Calculated properties

With r2SCAN meta-GGA, we obtain for a substitutional Au impurity at the Ge site (AuGe) in Ge1 Mn3 (Pm-3m) (1 out of 8) (remark: doubtful) a substitution energy E_sub of 0.18 eV.

Calculations on a substitutional Cr impurity at the Mo site (CrMo) in Mo1 Nb2 Si2 (P4/mbm) (1 out of 6) with r2SCAN meta-GGA (remark: doubtful) yield a net spin magnetisation per cell of 2.244 μ_B.

With DFT (PBEsol), we obtain for Li2 Ru1 Zr3 (P4/mmm) a volume per atom of 17.7 Å³/atom.

Calculations on As substituting for Sb in Ga2AlPSb2 (Cm) (1 in 10) with HSE06 hybrid DFT (remark: doubtful: it includes the strain energy of another functional's geometry) yield a substitution energy E_sub of -0.47 eV.

Calculations on a (0001) slab of Al2 Nb2 Ti3 (R-3m) (film thickness 20.0 Å) with r2SCAN meta-GGA yield an E_surf of 2.54 J/m2.

With OFR2, we obtain for Fe11 Ir4 Mn1 (Pm-3m) a net magnetic moment μ of 2.27 μB/atom.

With r2SCAN meta-GGA, we obtain for a neutral interstitial C atom (C_i) in Ir1 Mn3 (Pm-3m) (32-atom simulation cell) a maximum host-atom displacement of 0.066 Å.

Calculations on O substituting for N in Mn3N2 (P4/mmm) (1 in 16) with DFT (PBEsol) yield an electronic density of states near the Fermi level (within about 0.4 eV) of 0.637 states/eV per atom, a spin polarization near the Fermi level of 1.91 %, a net spin magnetisation per cell of 0.325 μ_B and a largest atomic spin magnetic moment of 2.632 μ_B.

Calculations on the (100) surface of LuVO3 (Pnma) (11.1 Å film) with DFT (PBEsol) yield an electronic density of states near the Fermi level (within about 0.2 eV) of 0.509 states/eV per atom and a spin polarization near the Fermi level of 100 %.

With r2SCAN meta-GGA, we obtain for a neutral vacant N site (VN) in Ge1 Hf4 In1 N2 (P-6m2) (32-atom simulation cell) a mean outward NN displacement Δr around the defect of 0.016 Å and a maximum host-atom displacement of 0.047 Å.

Calculations on a substitutional Cd impurity at the Cu site (CdCu) in Ag1 Cu2 Sc4 Zn1 (R-3m) (1 out of 8) with r²SCAN+SOC yield a substitution energy E_sub of -0.08 eV.

With mBEEF, we obtain for a two-dimensional structure of S4 V1 W1 (Cm) (2 monolayers) a calculated energy gap of 0.00 eV.

With PBEsol+D3(BJ), we obtain for a substitutional S impurity at the O site (SO) (2-fold site) in Ge2 In1 Na1 O6 (C2/c) (1 out of 24) (remark: doubtful: it includes the strain energy of another functional's geometry) a substitution energy E_sub of 2.59 eV.

Calculations on a two-dimensional structure of Pd1 Pt3 Se8 (R-3m) (1-layer slab) with r²SCAN+D3(BJ)-ATM yield an energy of cleavage of 0.28 J/m2.

Calculations on a (100) slab of Li1 O2 Rb1 Zn1 (I-4m2) (film thickness 3.5 Å) with HSE06 hybrid DFT yield a mean nearest-neighbor separation of 2.078 Å, a distance between the top and bottom atomic planes of the slab of 5.577 Å and a minimum interatomic distance of 1.839 Å.

Calculations on a (110) slab of Ag1 O8 P3 (C2/m) (film thickness 4.1 Å) with DFT (PBEsol) yield an E_surf of 0.25 J/m2.

With N12, we obtain for Hf1 N1 Zr2 (Cmc21) an electronic density of states near the Fermi level (within about 0.4 eV) of 0.690 states/eV per atom.

Calculations on a substitutional Au impurity at the Ir site (AuIr) in Ir1 Ni9 Pt2 (P4/mmm) (1 out of 4) with GAM (remark: doubtful) yield a net spin magnetisation per cell of 33.14 μ_B.

With vdW-DF, we obtain for a neutral vacant Al site (VAl) in Ag1 Al1 Ba1 H6 (F-43m) (36-atom simulation cell) an electronic density of states near the Fermi level (within about 0.4 eV) of 0.145 states/eV per atom.

With HSE06 hybrid DFT, we obtain for neutral Ga on the Mg site (GaMg) (12-fold site) in Cu1 Ga1 Mg4 (C2/c) (24-atom simulation cell) an electronic density of states near the Fermi level (within about 0.4 eV) of 0.307 states/eV per atom.

With r²SCAN+D3(BJ), we obtain for neutral interstitial F (F_i) in Ag3 F12 Sb1 (P-1) (32-atom host supercell, chemical potentials taken from the elemental phases) a ΔE_f of -0.07 eV.

Calculations on a (010) slab of Ge1 Ni1 V1 (Pnma) (film thickness 3.6 Å) with r2SCAN meta-GGA yield an E_surf of 2.00 J/m2.

With r²SCAN+rVV10, we obtain for a sheet of AsSe2 (C2/m) (5 layers) a calculated energy gap of 0.79 eV.

Calculations on a (11-20) slab of Ag5 Al3 (R3m) (film thickness 7.3 Å) with r2SCAN meta-GGA yield an E_surf of 1.03 J/m2.

With HSE06 hybrid DFT, we obtain for Ir substituting for Co (site 3 of 5) in RuCo (P3m1) (20% Ir) (remark: doubtful: the cell isn't fully relaxed) an electronic density of states near the Fermi level (within about 0.4 eV) of 0.509 states/eV per atom, a spin polarization near the Fermi level of -2.01 %, a net spin magnetisation per cell of 10.84 μ_B and a largest atomic spin magnetic moment of 2.297 μ_B.

With DD-r²SCANH, we obtain for a substitutional Pb impurity at the Sn site (PbSn) in Br6 K2 Sn1 Sr1 (R3) (1 out of 4) a calculated maximum gap around the Fermi energy of 5.653 eV and a calculated energy separation between the highest filled and lowest empty states of 5.653 eV.

With N12-SX, we obtain for a neutral I-on-S antisite (site 1 of 2) in ZrS2I2 (C2/m) (30-atom cell) a calculated maximum gap around the Fermi energy of 1.378 eV, a calculated energy separation between the highest filled and lowest empty states of 1.378 eV, a net spin magnetisation per cell of 1 μ_B and a largest atomic spin magnetic moment of 0.374 μ_B.

With BEEF-vdW, we obtain for a substitutional Pt impurity at the Ni site (PtNi) in Ca1 Ga8 Ni4 (C2/m) (1 out of 8) an electronic density of states near the Fermi level (within about 0.4 eV) of 0.365 states/eV per atom.

With DFT (PBEsol), we obtain for Ba1 Br1 I1 (P-62m) a formation energy per atom of -2.25 eV per atom.

With r²SCAN+rVV10, we obtain for Ge2 Mn2 Zr1 (I4/mmm) (remark: doubtful: it includes the strain energy of another functional's geometry) a formation energy per atom of -0.48 eV per atom.

Calculations on the (11-20) surface of Zr2AlN (R-3m) (9.6 Å film) with DFT (PBEsol) yield an E_surf of 2.01 J/m2.

With r²SCAN+rVV10, we obtain for Au1 Cu1 Mg3 Y2 (Amm2) a volume per atom of 23.0 Å³/atom.